First-principles data

DFT (r2SCAN) gives an In atom (bonded to 5 O; 3.83 Å from the defect) at interstitial H (charge -1; as H on metal; nearest metals Zn at 1.6 Å, In at 1.9 Å, In at 2.4 Å, In at 3.1 Å and In at 3.2 Å) in amorphous In-Ga-Zn oxide (In:Ga:Zn = 4:2:3) (remark: not checked against measurements; a learned potential made the glass; usually not the lowest form at this charge; includes a lasting rearrangement of the glass; without the cell's charged background, about 0.2 eV higher per unit of positive charge; with the core hole its sign may differ) an In 1s BE shift (initial state only) vs. mean In BE of the defect-free film of -0.06 eV and an initial-state In 1s core-level binding energy shift relative to the same atom in the defect-free structure of -0.29 eV. DFT (r2SCAN) gives an In atom (bonded to 5 O; 2.79 Å from the defect) at interstitial H (charge -1; as H on metal; nearest metals In at 1.8 Å, In at 2.8 Å, Ga at 3.0 Å, Zn at 3.2 Å and In at 3.3 Å) in amorphous InGaZnO4 with a low mass density of 5.24 g cm⁻³ (remark: not checked against measurements; a learned potential made the glass; usually not the lowest form at this charge; includes a lasting rearrangement of the glass; without the cell's charged background, about 0.2 eV higher per unit of positive charge; with the core hole its sign may differ) an In 1s BE shift (initial state only) vs. mean In BE of the defect-free film of 0.00 eV and an initial-state In 1s core-level binding energy shift relative to the same atom in the defect-free structure of -0.10 eV. DFT (r2SCAN) gives an In atom (bonded to 6 O; 3.64 Å from the defect) at an O vacancy holding one H (charge +1; as H on metal; the missing O was bonded to 3 In and 1 Zn; nearest metals Zn at 1.9 Å, In at 2.1 Å, In at 2.2 Å, In at 2.4 Å and In at 3.6 Å) in amorphous In-Ga-Zn-O (In:Ga:Zn = 4:1:1) (remark: not checked against measurements; a learned potential made the glass; without the cell's charged background, about 0.2 eV higher per unit of positive charge; with the core hole its sign may differ) an In 1s BE shift (initial state only) vs. mean In BE of the defect-free film of -0.10 eV and an initial-state In 1s core-level binding energy shift relative to the same atom in the defect-free structure of 0.04 eV. DFT (r2SCAN) predicts that an In atom (bonded to 5 O; 3.73 Å from the defect) at an O vacancy holding one H (charge +1; as H on metal; the missing O was bonded to 3 In and 1 Ga; nearest metals In at 2.0 Å, In at 2.2 Å, In at 2.3 Å, Ga at 2.9 Å and In at 3.7 Å) in amorphous InGaO_x (In/Ga = 3/1) (remark: not checked against measurements; a learned potential made the glass; without the cell's charged background, about 0.2 eV higher per unit of positive charge; with the core hole its sign may differ) has an In 1s BE shift (initial state only) vs. mean In BE of the defect-free film of 0.04 eV and an initial-state In 1s core-level binding energy shift relative to the same atom in the defect-free structure of 0.11 eV. DFT (r2SCAN) predicts that an In atom (bonded to 5 O; 3.42 Å from the defect) at an O vacancy (charge +2; the missing O was bonded to 2 In and 1 Ga; nearest metals In at 2.2 Å, Ga at 2.9 Å, Zn at 3.2 Å, In at 3.4 Å and Ga at 3.8 Å) in amorphous In-Ga-Zn oxide (In:Ga:Zn = 2:1:1) (remark: not checked against measurements; a learned potential made the glass; without the cell's charged background, about 0.2 eV higher per unit of positive charge; with the core hole its sign may differ) has an In 1s BE shift (initial state only) vs. mean In BE of the defect-free film of 0.08 eV and an initial-state In 1s core-level binding energy shift relative to the same atom in the defect-free structure of 0.07 eV. DFT (r2SCAN) gives an In atom (bonded to 5 O; 2.69 Å from the defect) at interstitial H (charge +1; as a hydroxyl; nearest metals In at 2.5 Å, In at 2.5 Å, In at 2.7 Å, In at 2.8 Å and In at 2.9 Å) in amorphous-phase In2O3 (remark: not checked against measurements; a learned potential made the glass; without the cell's charged background, about 0.2 eV higher per unit of positive charge; with the core hole its sign may differ) an In 1s BE shift (initial state only) vs. mean In BE of the defect-free film of 0.20 eV and an initial-state In 1s core-level binding energy shift relative to the same atom in the defect-free structure of 0.27 eV. DFT (r2SCAN) predicts that an In atom (bonded to 4 O; to 5 O without the defect; 2.62 Å from the defect) at an O vacancy (charge +2; the missing O was bonded to 4 In; nearest metals In at 2.2 Å, In at 2.5 Å, In at 2.6 Å, In at 2.6 Å and Zn at 2.9 Å) in amorphous InZnO_x (In/Zn = 1/3) (remark: not checked against measurements; a learned potential made the glass; without the cell's charged background, about 0.2 eV higher per unit of positive charge; with the core hole its sign may differ) has an In 1s BE shift (initial state only) vs. mean In BE of the defect-free film of 0.73 eV and an initial-state In 1s core-level binding energy shift relative to the same atom in the defect-free structure of 0.47 eV. DFT (r2SCAN) gives an In atom (bonded to 5 O; 2.64 Å from the defect) at interstitial H (charge -1; as a hydroxyl; nearest metals Ga at 2.3 Å, Zn at 2.3 Å, In at 2.6 Å, Ga at 2.8 Å and Ga at 3.0 Å) in amorphous In-Ga-Zn-O (In:Ga:Zn = 1:2:1) (remark: not checked against measurements; a learned potential made the glass; it may ionize in a larger cell; metals trap two of the electrons, and in HSE06 such forms are almost never as stable as charge +1; without the cell's charged background, about 0.2 eV higher per unit of positive charge; with the core hole its sign may differ) an In 1s BE shift (initial state only) vs. mean In BE of the defect-free film of 0.36 eV and an initial-state In 1s core-level binding energy shift relative to the same atom in the defect-free structure of 0.25 eV. DFT (r2SCAN) gives an In atom (bonded to 5 O; to 6 O without the defect; 3.15 Å from the defect) at interstitial H (charge -1; as a hydroxyl; nearest metals Zn at 2.4 Å, Zn at 2.4 Å, Zn at 2.6 Å, In at 2.9 Å and In at 3.0 Å) in amorphous In-Ga-Zn-O (In:Ga:Zn = 2:1:2) (remark: not checked against measurements; a learned potential made the glass; it may ionize in a larger cell; metals trap two of the electrons, and in HSE06 such forms are almost never as stable as charge +1; includes a lasting rearrangement of the glass; without the cell's charged background, about 0.2 eV higher per unit of positive charge; with the core hole its sign may differ) an In 1s BE shift (initial state only) vs. mean In BE of the defect-free film of 0.15 eV and an initial-state In 1s core-level binding energy shift relative to the same atom in the defect-free structure of 0.04 eV. DFT (r2SCAN) predicts that an In atom (bonded to 5 O; to 6 O without the defect; 2.45 Å from the defect) at an O vacancy (charge +2; the missing O was bonded to 3 In and 1 Ga; nearest metals Ga at 2.2 Å, In at 2.3 Å, In at 2.4 Å, In at 2.5 Å and Zn at 3.2 Å) in amorphous In-Ga-Zn-O (In:Ga:Zn = 3:1:2) (remark: not checked against measurements; a learned potential made the glass; without the cell's charged background, about 0.2 eV higher per unit of positive charge; with the core hole its sign may differ) has an In 1s BE shift (initial state only) vs. mean In BE of the defect-free film of -0.01 eV and an initial-state In 1s core-level binding energy shift relative to the same atom in the defect-free structure of 0.42 eV. DFT (r2SCAN) predicts that an In atom (bonded to 6 O; 3.80 Å from the defect) at an O vacancy holding one H (charge +1; as H on metal; the missing O was bonded to 3 In and 1 Ga; nearest metals Ga at 1.8 Å, In at 2.3 Å, In at 2.4 Å, Ga at 3.2 Å and In at 3.3 Å) in amorphous In-Ga oxide (In:Ga = 1:1) (remark: not checked against measurements; a learned potential made the glass; without the cell's charged background, about 0.2 eV higher per unit of positive charge; with the core hole its sign may differ) has an In 1s BE shift (initial state only) vs. mean In BE of the defect-free film of 0.21 eV and an initial-state In 1s core-level binding energy shift relative to the same atom in the defect-free structure of 0.27 eV. DFT (r2SCAN) gives an In atom (with a share of the trapped electrons; neighbours O at 2.11, 2.16, 2.16, 2.25 and 2.27 Å; nearest metal In at 2.82 Å; 3.74 Å from the defect) at an O vacancy holding one H (charge -1; as H on metal; the missing O was bonded to 1 In and 3 Zn; nearest metals Zn at 1.8 Å, Zn at 2.1 Å, In at 2.2 Å, Zn at 2.4 Å and Zn at 3.3 Å) in amorphous InZnO_x (In/Zn = 1/1) (remark: not checked against measurements; a learned potential made the glass; it may ionize in a larger cell; metals trap two of the electrons, and in HSE06 such forms are almost never as stable as charge +1; without the cell's charged background, about 0.2 eV higher per unit of positive charge; with the core hole its sign may differ) an In 1s BE shift (initial state only) vs. mean In BE of the defect-free film of -0.08 eV and an initial-state In 1s core-level binding energy shift relative to the same atom in the defect-free structure of 0.30 eV. DFT (r2SCAN) predicts that an In atom (bonded to 5 O; 3.30 Å from the defect) at interstitial H (charge +1; as a hydroxyl; nearest metals In at 2.6 Å, In at 2.7 Å, In at 2.7 Å, Ga at 2.9 Å and In at 3.0 Å) in amorphous In-Ga-Zn-O (In:Ga:Zn = 10:1:1) (remark: not checked against measurements; a learned potential made the glass; without the cell's charged background, about 0.2 eV higher per unit of positive charge; with the core hole its sign may differ) has an In 1s BE shift (initial state only) vs. mean In BE of the defect-free film of 0.42 eV and an initial-state In 1s core-level binding energy shift relative to the same atom in the defect-free structure of -0.01 eV. DFT (r2SCAN) gives an In atom (bonded to 6 O; to 5 O without the defect; 3.58 Å from the defect) at interstitial H (charge -1; as a hydroxyl; nearest metals Ga at 2.3 Å, Ga at 2.5 Å, In at 2.7 Å, Ga at 2.9 Å and In at 3.1 Å) in amorphous InGaO_x (In/Ga = 1/2) (remark: not checked against measurements; a learned potential made the glass; metals trap two of the electrons, and in HSE06 such forms are almost never as stable as charge +1; without the cell's charged background, about 0.2 eV higher per unit of positive charge; with the core hole its sign may differ) an In 1s BE shift (initial state only) vs. mean In BE of the defect-free film of -0.20 eV and an initial-state In 1s core-level binding energy shift relative to the same atom in the defect-free structure of -0.18 eV. DFT (r2SCAN) gives an In atom (bonded to 6 O; 2.63 Å from the defect) at interstitial H (charge +1; as a hydroxyl; nearest metals In at 2.5 Å, In at 2.6 Å, Ga at 2.6 Å, In at 2.6 Å and In at 2.7 Å) in amorphous In-Ga oxide (In:Ga = 2:1) (remark: not checked against measurements; a learned potential made the glass; without the cell's charged background, about 0.2 eV higher per unit of positive charge; with the core hole its sign may differ) an In 1s BE shift (initial state only) vs. mean In BE of the defect-free film of 0.39 eV and an initial-state In 1s core-level binding energy shift relative to the same atom in the defect-free structure of 0.36 eV. DFT (r2SCAN) gives an In atom (bonded to 4 O and 1 H; to 5 O without the defect; 1.99 Å from the defect) at an O vacancy holding two H (charge +2; as one H on metal and a hydroxyl; the missing O was bonded to 2 In, 1 Ga and 1 Zn; nearest metals Ga at 1.7 Å, In at 2.2 Å, Zn at 2.6 Å, In at 2.7 Å and Ga at 3.7 Å) in amorphous In-Ga-Zn oxide (In:Ga:Zn = 1:3:2) (remark: not checked against measurements; a learned potential made the glass; without the cell's charged background, about 0.2 eV higher per unit of positive charge; with the core hole its sign may differ) an In 1s BE shift (initial state only) vs. mean In BE of the defect-free film of 0.89 eV and an initial-state In 1s core-level binding energy shift relative to the same atom in the defect-free structure of 0.57 eV.